compound & space group & system & method & remark & energy of adsorption per nitrogen atom from 1/2 N₂, negative when bound, neglecting zero-point vibrations [eV] \\
\hline
Rh & Fm3̄m & free-standing (111) nanofilm (thickness 0.66 nm), 3 atomic layers, with 8 N atoms/nm² adsorbed in an ordered layer on the top face & r2SCAN & not checked against measurements; magnetic here, unlike the bulk, perhaps spuriously; the adsorbed layer is unstable against desorbing as molecules & 0.07 \\
NiAl & Pm3̄m & free-standing (111) nanofilm (thickness 0.74 nm), 9 atomic layers, both faces Al-terminated, with 7.1 N atoms/nm² adsorbed in an ordered layer on the top face & RPBE on rescaled r2SCAN geometries & not checked against measurements & 0.14 \\
Ru & P6₃/mmc & free-standing (0001) nanofilm (thickness 1.07 nm), 5 atomic layers, with 7.9 N atoms/nm² adsorbed in an ordered layer on the top face & PBEsol on rescaled r2SCAN geometries & not checked against measurements & -0.92 \\